DFT results

Within transition-state theory on rev-vdW-DF2//r2SCAN+rVV10, (cyclopentadienyl)tris(dimethylamido)zirconium adsorbed on a full inhibitor layer of (dimethylamino)trimethylsilane (bound by SiMe3(NMe2) + H* → SiC3H9* + C2H7N; 2.5 per nm²), less one molecule per cell, on amorphous HfO2 surface bearing 6.7 OH groups per nm² (1.19 nm² cell) (remark: not checked against measurements; one patch of a glass that a learned potential made; with estimated vibrations) is found to have an Arrhenius parameter Ea of molecular desorption at 250 °C of 0.88 eV, a log10 of the molecular desorption rate constant in s⁻¹ at 150 °C of 8.6, a log10 of the molecular desorption rate constant in s⁻¹ at 250 °C of 10.6 and a log10 of the molecular desorption rate constant in s⁻¹ at 350 °C of 11.9.
Within transition-state theory on r2SCAN+rVV10, bis(cyclopentadienyl)dihydridomolybdenum adsorbed on a full inhibitor layer of aniline (bound by aniline → C6H6N* + ½ H2; 2.7 per nm²) on pristine W(110) (1.48 nm² cell) (remark: not checked against measurements; with estimated vibrations) is found to have an Arrhenius parameter Ea of molecular desorption at 250 °C of 0.80 eV, a log10(A_des / s⁻¹) for molecular desorption at 250 °C of 17.0, a log10 of the molecular desorption rate constant in s⁻¹ at 150 °C of 7.5, a log10 of the molecular desorption rate constant in s⁻¹ at 250 °C of 9.4 and a log10 of the molecular desorption rate constant in s⁻¹ at 350 °C of 10.6.
Bis(cyclopentadienyl)cobalt adsorbed on a full inhibitor layer of (dimethylamino)trimethylsilane (bound by SiMe3(NMe2) → SiC5H14N* + ½ H2; 1.9 per nm²) on pristine Ru(0001) (1.57 nm² cell) was studied in transition-state theory on optB88-vdW//r2SCAN+rVV10 (remark: not checked against measurements; with estimated vibrations), where its Arrhenius parameter Ea of molecular desorption at 250 °C equals 0.63 eV, its log10 of the molecular desorption rate constant in s⁻¹ at 150 °C equals 8.9, its log10 of the molecular desorption rate constant in s⁻¹ at 250 °C equals 10.4 and its log10 of the molecular desorption rate constant in s⁻¹ at 350 °C equals 11.3.
MoCl5 adsorbed on a full inhibitor layer of butylsilane (bound by SiH3(nBu) → SiC4H11* + ½ H2; 5.6 per nm²), less one molecule per cell, on clean TiN (100) facet (1.78 nm² cell) was studied in transition-state theory on r2SCAN+rVV10 (remark: not checked against measurements; the adsorbed precursor is ionized, so this holds only at about one per cell; with estimated vibrations), where its Arrhenius parameter Ea of molecular desorption at 400 °C equals 0.99 eV, its log10(A_des / s⁻¹) for molecular desorption at 400 °C equals 16.8, its log10 of the molecular desorption rate constant in s⁻¹ at 250 °C equals 7.2, its log10 of the molecular desorption rate constant in s⁻¹ at 400 °C equals 9.4 and its log10 of the molecular desorption rate constant in s⁻¹ at 550 °C equals 10.7.